Formula	Symmetry	Case	Functional	Remark	Result
tetragonal BaCaSn2O6	#123	-	PBEsol+D3	-	volume per atom 13.3 A^3/atom
triclinic Zn4Cd6SeSTe8	#1	-1% biaxial strain in the (001) plane	PBEsol	-	hole effective mass (harmonic mean over directions) 0.160 mₑ; strain energy per atom 1.353 meV atom⁻¹; average in-plane stress (tensile positive) -0.643 GPa
rhombohedral PbLaPSe	#160	-	PBEsol	doubtful	static relative permittivity 26.5
monoclinic SrPbSCl2	#10	-	r2SCAN+rVV10	-	volumetric mass density 4.520 g cm⁻³; mean distance to the closest neighbouring atom 2.888 Å; cell length a 7.436 Å; unit-cell edge length b 4.301 Å; lattice parameter c 9.468 Å; angle between the a and c axes of the conventional cell 105.1 °